[HSE06 hybrid DFT] Zn2MoO4 in C2/c, uniaxial strain ε = +1.2% along [010]: computed band gap Eg = 1.1 eV
[WC] Nb8Fe in Fmmm: computed band gap Eg = 0.0 eV